First-principles data

Task: estimate the rev-vdW-DF2//r²SCAN+rVV10 result for CF adsorbed on α-cristobalite SiO2(101) with 4.9 single silanols per nm² (coverage 0.61 per nm², reacted: CHOF (with OH from the surface, on Si)) (remark: the same calculation in r2SCAN+rVV10 missed its lab check; other products may be lower).
Answer: adsorption energy with surface reaction, referenced to the gas-phase molecule (exothermic negative) -2.07 eV

Q: What does ωB97M-V//ωB97X-D3(BJ) give for the gas-phase NbI5···AlH3 adduct formed prior to ligand exchange to NbHI4 and AlH2I (spin-zero state) (remark: not checked against measurements)?
A: The enthalpy at 298 K with respect to the infinitely separated reactants is -39.6 kJ mol⁻¹.

Q: What does r²SCAN+rVV10 give for tetragonal (P42/nmc) ZrO2 co-doped with 6.25 at.% Y and 6.25 at.% Ta (cation basis) (fully relaxed, single Zr28Y2Ta2O64 SQS) (remark: not checked against measurements)?
A: The B_H is 185 GPa and the isotropic aggregate shear modulus, (G_V + G_R)/2 is 67 GPa.

Task: estimate the r²SCAN + SOC + Boltzmann transport with a constant relaxation time result for Rh3Ga5 (P-1) (r2SCAN structure, axes a < b < c) (remark: the same calculation in r2SCAN missed its lab check on Hall coefficients for a constant mean free path; a component's sign depends on the scattering that is assumed).
Answer: low-field ordinary Hall constant at 295 K, averaged over field directions (positive if hole-like) 25.4 ×10⁻¹⁰ m³/C

Q: What does r²SCAN+rVV10 give for CH4 adsorbed on Si0.5Ge0.5(100)-(2×1), with one H on each dimer atom (coverage 0.82 per nm², intact) (remark: one random arrangement of the alloy)?
A: The deformation energy of the surface is 0.00 eV, the adsorbate distortion energy is 0.00 eV, the interaction energy of the deformed adsorbate and surface is -0.13 eV, the nonlocal vdW term of the adsorption energy is -0.10 eV, the zero-point energy change upon adsorption (ΔZPE) is 0.02 eV and the top harmonic vibrational wavenumber of the adsorbate is 3147 cm^-1.

Task: estimate the PBE0-D3(BJ)/SMD//B3LYP-D4 result for the Si-Si bond-breaking attack of HF2⁻(aq) on the Si(SiH3)(OH)2-SiH3 cluster model of silicon (3 additional explicit H₂O, etchant at 1 mol L⁻¹, associative reaction path) (remark: this method missed its lab check).
Answer: reactant-complex free energy at 25 °C, referenced to the free reactants 8.5 kJ mol⁻¹, ΔG‡(TS1) relative to separated reactants (Si–F formation + 2 H transfers, 25 °C) 47.9 kJ mol⁻¹, free energy of intermediate 1 (adduct) at 25 °C with respect to the separated reactants 35.8 kJ mol⁻¹, G(TS2) − G(separated reactants) for the Si–Si bond-breaking step at 25 °C 52.2 kJ mol⁻¹, Gibbs free energy change at 25 °C from the separated reactants to the second intermediate, with the bond broken and a new group bonded to the central atom 35.1 kJ mol⁻¹ and ΔG_PC relative to isolated reactants (T = 25 °C) -89.0 kJ mol⁻¹

Q: What does a mean-field microkinetic model on optB88-vdW//rev-vdW-DF2 (worse than guessing on published processes) give for thermal ALD of Al3Ti on Al-terminated Al3Ti(110) from Ti(N(CH3)2)3Cp, then AlCl3, then H2 (doses: 10 Pa for 2 s then 100 Pa for 10 s then 100 Pa for 10 s, with 5 s purges) (remark: this model missed its lab check; the model has no sink for the precursor's carbon, so any that stays limits growth; saturation is unsure, as dense layers rebuild the surface; etching, with solid TiC favoured; that may be false, as this functional puts deposition too far uphill; the amount may depend on the film's assumed reach)?
A: The net Al deposition per ALD cycle at 300 °C is -7.9 atoms/nm² and the net Ti deposition per ALD cycle at 300 °C is -2.6 atoms/nm².

Task: estimate the rev-vdW-DF2 result for the elementary step CHCHCHCHC* + * → CHCCHCHC* + H* on Ru(10-11) (remark: not checked against measurements).
Answer: ΔE_rxn (species adsorbed separately) -0.10 eV

Task: estimate the RPBE//r²SCAN+rVV10 result for initially bare AlN(10-10), after adsorbing 13.0 F per nm² (0.93 nm² cell) (remark: a rebuilt layer, which a real surface needn't reach; not fully relaxed).
Answer: vacuum level shift relative to the unmodified surface, referenced to the electrostatic potential deep in the slab 1.89 eV

Task: estimate the r²SCAN+rVV10//rev-vdW-DF2 result for cyclo[C(CHCH2)CHCHCHCH]* → cyclo[C(CHCH)CHCHCHCH]* + H* on Ni(111) (remark: the same calculation in rev-vdW-DF2 missed its lab check).
Answer: activation energy (E_a) relative to the adsorbed reactant state 0.65 eV

Q: What does r²SCAN+rVV10 give for the reaction Cl* + H* → HCl(g) (recombinative desorption) at the two atoms of the upper terrace's last dimer (Si-Cl and Si-H) on otherwise H-passivated Si(001)-2×1 surface with rebonded SB steps (4.73 nm² surface cell) (remark: this method missed its lab check on barriers; a bare dimer is flat rather than buckled in some state)?
A: The activation energy is 2.72 eV, the reverse activation barrier measured from the adsorbed final state is 0.03 eV and the energetic span δE, max(E_j − E_i) with state j after state i, desorption included is 2.94 eV.

Task: estimate the r²SCAN ΔSCF on r²SCAN+rVV10 geometries result for a C atom (bonded to O and 2 C, and to O of the surface) of intact adsorbed acetylacetone (enol) on hydroxylated m-HfO2(-111) with terminal and bridging OH coverages of 2.3 and 2.3 nm⁻² (areal coverage of 0.76 per square nanometer) (remark: not checked against measurements; at best metastable, as a reacted form is lower; a bond of the surface opens).
Answer: C 1s core-level binding energy shift ΔE_B referenced to C bonded to O and 2 C in the free Hacac molecule (1.31, 1.38 and 1.49 Å from its heavy neighbors) -0.06 eV, initial-state part of the C 1s shift (relative to C bonded to O and 2 C in gaseous Hacac, 1.31, 1.38 and 1.49 Å from its heavy neighbours) 1.02 eV and final-state (screening) part of the C 1s shift (relative to C bonded to O and 2 C in gaseous Hacac, 1.31, 1.38 and 1.49 Å from its heavy neighbours) -1.08 eV

Q: What does BEEF-vdW on rev-vdW-DF2 geometries give for an ordered monolayer of the thiol C12H26S (R-SH → RS* + ½ H2, R = dodecyl) on clean Au(111) single-crystal surface (3.92 × 10¹⁴ molecules/cm², 2 per cell) (remark: not checked against measurements; without the herringbone reconstruction)?
A: The surface work function prior to functionalisation is 5.39 eV.

Task: estimate the binary-encounter-Bethe (BEB) theory on Hartree-Fock orbitals with an ωB97M-V threshold result for gaseous MoH(CO)5 (name: pentacarbonylhydridomolybdenum) (remark: not checked against measurements; its ionization threshold is unsure; Hartree-Fock's electronic state may differ from DFT's).
Answer: k_ion (Maxwellian electrons, k_BT = 2 eV) 5.3e-16 m³/s, k_ion (Maxwellian electrons, k_BT = 3 eV) 3.5e-15 m³/s, k_ion (Maxwellian electrons, k_BT = 5 eV) 2e-14 m³/s and k_ion (Maxwellian electrons, k_BT = 10 eV) 1e-13 m³/s

Q: What does r²SCAN ΔSCF on r²SCAN+rVV10 geometries give for a surface Ti atom (bonded to 6 O; 1.4 Å below the adsorbate-free surface's top heavy atom) beside the adsorbed product of the step O-Ti(OiPr)3* + H2O → O-Ti(OH)(OiPr)2* + iPrOH (earlier: Ti(OiPr)4 binds at O-H and loses OiPr as iPrOH) on hydroxyl-covered anatase TiO2(001) with a terminal OH density of 4.7 × 10¹⁴ cm⁻² (areal coverage of 0.78 per square nanometer) (remark: its lab check passed, but had no case like this; the real surface's full reconstruction is left out; the product may have lower forms; less sure for a transition metal in a compound)?
A: The Ti 2p3/2 chemical shift referenced to the substrate's own Ti 2p3/2 line is -0.32 eV, the Ti 2p3/2 initial-state shift vs. the substrate line is -0.53 eV and the core-hole screening contribution to the Ti 2p3/2 BE shift relative to the substrate signal is 0.21 eV.

Task: estimate the r²SCAN+rVV10 result for polar orthorhombic (Pca21) HfO2 with Sc on 6.25% of the cation sites and compensating vacancies on 1.56% of the O sites ((111) film at -1% biaxial strain, one quasi-random Hf30Sc2O63 cell, single domain, axis 1 the long one and 3 along the polarization as counted from fluorite).
Answer: clamped-ion contribution to the piezoelectric constant e33 0.59 C m⁻², internal-strain part of the piezoelectric stress constant e33 -1.91 C m⁻² and clamped-ion elastic constant C33 459 GPa

Q: What does RPBE on rescaled rev-vdW-DF2 geometries give for C substituting for one Ru atom at a depth of 2.1 Å in Al/Ru-terminated RuAl(110) (carbon relaxes away from the ideal site) (remark: the same calculation in rev-vdW-DF2 missed its lab check on pure metals)?
A: The substitution energy of C for Ru (C referenced to gas-phase CH4 minus 2 H2, Ru to solid Ru) is 3.37 eV and the E_segr from a like site at 4.2 Å depth to this site (negative if exothermic) is -0.86 eV.

Task: estimate the r²SCAN+rVV10//rev-vdW-DF2 result for C adatom on Si/Ti-terminated Ti5Si3(0001) (remark: the same calculation in rev-vdW-DF2 missed its lab check; run without spin, with rev-vdW-DF2's change with spin added; the program warned about an electronic state).
Answer: formation energy referenced to gas-phase CH4 and H2 1.00 eV

Task: estimate the r²SCAN+rVV10 result for the etch step *MoOF2 + *F → MoOF3(g) (the Mo is an adatom, and takes F from the terrace) on Mo(110) with 8.0 F per nm² on its terrace (1.12 nm² cell) (remark: not checked against measurements; the open-shell product is less sure).
Answer: highest overall barrier between any state and a later state, with the desorption step counted 4.23 eV

Task: estimate the RPBE//r²SCAN+rVV10 result for the reaction Zr(Me2amd)2* + 2 F* → Zr vacancy + ZrF2(Me2amd)2(g) (Me2amd = N,N'-dimethylacetamidinate) at a top Zr atom (originally bonded to already come out onto the surface, 6.4 Å from its site, and has 6 F) on F-terminated m-ZrO2(-111) (18.0 F nm⁻²) (with surface reconstruction, 1.33 nm² surface cell) (remark: not checked against measurements; includes a rearrangement of the surface; the surface has many rebuilt forms, and lower ones may exist; the surface is metastable, as it has a lower form).
Answer: energy required for desorption of the etch product 0.47 eV

Task: estimate the DFT-LDA result for Ce-doped m-Hf0.5Zr0.5O2 (P21/c), 6.25 cat% Ce (coherent with the (001) plane of the polar phase at -3% biaxial strain, in its own most stable orientation, one SQS supercell (Hf15Zr15Ce2O64)) (remark: not checked against measurements).
Answer: direction-averaged clamped-strain static permittivity 18.3, out-of-plane static permittivity at fixed strain, long axis along the film normal and twofold axis in plane 15.8, one third of the trace of the optical dielectric tensor 5.34, smallest principal component of the clamped static dielectric tensor 15.6, intermediate principal static dielectric constant (strain-clamped) 18.9 and largest principal low-frequency dielectric constant, clamped (fixed strain) 20.3

Q: What does DFT (PBEsol) give for HfO2:Ba (Pca2₁, 3.12% cation-site substitution, 1.56% of O sites vacant for charge balance) (coherent with the (111) plane of the polar phase at -2% biaxial strain, in its own most stable orientation, one SQS supercell (Hf31BaO63)) (remark: not checked against measurements)?
A: The calculated band gap (counting any defect levels) is 3.87 eV.

Q: What does r2SCAN meta-GGA give for cleavage along the (211) plane of MgO (magnesium monoxide) (#225) (cleavage across an interplanar gap of 0.86 Å, exposing Mg and O atoms on each side)?
A: The maximum local magnetic moment at a rigid opening of 2.6 Å is 0.28 μB, the maximum local magnetic moment at a rigid opening of 3.6 Å is 0.42 μB and the max. atomic magnetic moment (rigid cleavage, fully separated) is 0.43 μB.

Q: What does detailed balance with unit sticking on r²SCAN+rVV10//rev-vdW-DF2 give for (CH3)3CNH2/ε-TaN(10-11) (N-terminated surface) (remark: the same calculation in rev-vdW-DF2 missed its lab check on binding energies)?
A: The log10 of the desorption rate constant in s⁻¹ at 200 °C is -4.7, the log10 of the desorption rate constant in s⁻¹ at 300 °C is -0.9 and the log10 of the desorption rate constant in s⁻¹ at 400 °C is 1.7.